Calculated properties

Compound; Symmetry; Theory; Result
Sc2MgCu2; P4/mbm; DFT (r2SCAN); "quadrupole coupling size (Mg) 8.68 MHz; highest NQR line (Mg) 2.60 MHz; field gradient Vzz (Cu) 3.88 ×10²¹ V/m²; field gradient's asymmetry (Cu) 0.91; quadrupole coupling size (Cu) 20.6 MHz; highest NQR line (Cu) 11.6 MHz"
CuIrTi; No. 63; DFT (r2SCAN); "quadrupole coupling size (Cu) 21.7 MHz; highest NQR line (Cu) 10.8 MHz"
BaHI₃O₉; No. 14; DFT (r2SCAN); "quadrupole coupling size (H) 0.256 MHz; highest NQR line (H) 0.196 MHz"
BiK₃Sc₂Se₆; No. 12; r2SCAN+rVV10; "quadrupole coupling size (Sc) 1.82 MHz; highest NQR line (Sc) 0.389 MHz"